r2SCAN gives a substitutional S on the site of a threefold N with three Ga neighbours, near an interface of Si3N4 on polar GaN (1.0 Å into the GaN from interface 2, the N face, (000-1), of GaN against Si3N4) (remark: one site in one model; not checked against measurements) a passivation reaction energy (negative if exothermic) exchanging atoms with orthorhombic S8 and N2 molecules (Fermi level at mid-gap of GaN) of -1.03 eV.